r2SCAN ΔSCF on r2SCAN+rVV10 geometries run on adsorbate-free Ru (0001) facet, C atom (in C6H14NSi; bonded to 3 H and C; one of 4 alike) of reacted SiH3(NiPr2) (split into C6H14NSi (on Ru) and 3 × H (on Ru)), θ = 0.99 nm⁻² (remark: not checked against measurements; other products may be lower) finished: initial-state C 1s CLS vs C bonded to 3 H and C in SiH3(NiPr2)(g), with the adsorbate-free surface work function Φ added = 0.92 eV
r2SCAN ΔSCF on r2SCAN+rVV10 geometries run on SiO2 (amorphous, dried, strained and exposed Si, free OH: 1.4/nm²), C atom (bonded to 2 O and C) of intact adsorbed EtCOOH, θ = 0.69 nm⁻² (remark: not checked against measurements; one small patch, and a learned potential made the glass; the surface is metastable, as it has a lower form; at best metastable, as a reacted form is lower) finished: initial-state part of the C 1s shift (relative to C bonded to 2 O and C in gaseous EtCOOH) = 2.19 eV